Computed values

SiGe (F-43m) at a substitutional V doping level of 3.7×10²⁰ cm⁻³ (Ge-site dopant fraction x = 1.56%), neutral dopants arranged periodically in an ordered alloy, cell fixed to the undoped r2SCAN cell | r²SCAN (remark: the same calculation in HSE06 missed its lab check) | change from spin-orbit coupling in the optical effective mass (undoped host with as many holes in rigid bands): 14 %
Zn2SnO4 (P4122) with 12.5% of the Zn sites occupied by Ce (3.1×10²¹ cm⁻³), neutral dopants in a periodic cell, adjacent to 4 O, pure-host r2SCAN lattice | r²SCAN (remark: the same calculation in HSE06 missed its lab check) | change from spin-orbit coupling in the optical effective mass (undoped host with as many electrons in rigid bands): 0.0 %
anatase TiO2 (I41/amd) doped with W on 3.12% of the Ti sites (9.1×10²⁰ cm⁻³), regularly spaced neutral dopants, constrained to the pristine r2SCAN cell | r²SCAN (remark: the same calculation in HSE06 missed its lab check) | change from spin-orbit coupling in the optical effective mass (undoped host with as many electrons in rigid bands): 0.0 %